{"compound": "O(2×1)/Mo(110) with threefold-hollow adsorption at θ_O = 0.5", "system": "surface Mo atom (bonded to O and 10 Mo, and to Cl of the adsorbate; 1.1 Å below the adsorbate-free surface's top heavy atom; one of 4 alike) beside reacted HfCl4 (split into Cl3Hf (on Mo and O) and Cl (on Mo)), adsorption density 0.89 nm⁻²", "method": "RPBE ΔSCF on r2SCAN+rVV10 geometries", "remark": "its lab check passed, but had no case like this; other products may be lower", "Mo 3d5/2 BE (vs. EF, one-point calibration to experiment) [eV]": 227.95, "Mo 3d5/2 relative binding energy (substrate line set to zero) [eV]": 0.06}